A zirconium-for-aluminum substitution adjacent to an yttrium-for-aluminum substitution in wurtzite AlN (charge 0, spin 1/2, about Cs symmetry, nucleus: Al with 4 N at 1.86 to 1.90 Å, 3.21 Å from the atom with the most spin, mean of 2 alike) was studied in DFT-HSE06 (remark: the isotropic part lacks core polarization), where its isotropic ²⁷Al hyperfine coupling a equals 15.6 MHz and its axial ²⁷Al hyperfine coupling b (A∥ = a + 2b) equals 1.20 MHz.